formula; symmetry; functional; remark; enthalpy of mixing ΔH_mix from the R3 end members In2GaAlO6 and Sc2GaAlO6 [meV per atom]
ScInGaAlO6; R3; PW91; doubtful: it includes the strain energy of another functional's geometry; 2.808
Sc3InGa2Al2O12; R3; PW91; doubtful: it includes the strain energy of another functional's geometry; 2.196